First-principles data

[DFT (PBEsol)] LaCoSi (P4/nmm): rigidity modulus = 34 GPa, E = 85 GPa
[DFT (r2SCAN)] Nb₃C₂As (P6₃/mmc): rigidity modulus = 114 GPa, E = 292 GPa